Computed values

With PBEsol, we obtain for Pb4HfZrSn2O12 (Amm2) (remark: doubtful: it includes the strain energy of another functional's geometry) a ΔH_mix relative to Pb2ZrSnO6 (Pmm2) and Pb2HfSnO6 (Pmm2) of 0.071 meV/atom.